[HSE06 on r2SCAN geometries] amorphous InGaZnO4, Zn atom (bonded to 4 O; to 5 O without the defect; 2.58 Å from the defect) at an O vacancy (charge 0; the missing O was bonded to 1 In and 3 Zn; nearest metals In at 1.6 Å, Zn at 1.8 Å, Zn at 2.2 Å, Zn at 2.6 Å and In at 3.2 Å) (remark: such values missed their lab check; a learned potential made the glass): ⁶⁷Zn quadrupolar coupling constant C_Q = -27.0 MHz